Computed values

Al2CuAu4Mg (R-3m), (10-10) face, t_film = 3.9 Å by vdW-DF-cx -> DOS near EF (about ±0.2 eV) 0.300 states/eV per atom
CuI2O6 (P21), gold dopant on a copper site, 1/4 substitution by HISS -> calculated energy gap between occupied and unoccupied states 3.101 eV, total magnetic moment per cell 2 μB, maximum atom-resolved spin moment 0.816 μB
Zr3Ag5 (P4/mmm) by DFT (PBEsol) -> formation energy 0.0 eV atom⁻¹
inverse trirutile V2WO6, (100) face, t_film = 9.3 Å by SOGGA -> total magnetic moment per atom 0.3 μ_B/atom
W2SnS4Se2, sheet by r²SCAN+rVV10 (remark: doubtful) -> EA 5.2 eV
Cu4Pt, thin film exposing the (001) face, thickness ≈ 7 Å, Ag substituted for the outermost Cu by DFT (PBEsol) -> DOS near EF (about ±0.2 eV) 0.352 states/eV per atom
Pt3TeSSe4 (P3), neutral platinum-on-selenium antisite defect (site 2 of 2), periodic cell with 27 atoms by r²SCAN+rVV10 -> mean radial displacement of the defect's first coordination shell (positive outward) -0.147 Å, maximum host-atom displacement Δr_max 0.411 Å
BaIrPtO6 (P312), neutral Pt interstitial, 27-atom cell, from the pure elements by DFT (PBEsol) -> formation enthalpy 0.4 eV